First-principles data

1T-hafnium(IV) sulfide (P-3m1, #164), Ni_i center by DD-RSH-CAM (remark: this charge state isn't settled) → d_NN(Ni–S) at q = +2 2.51 angstrom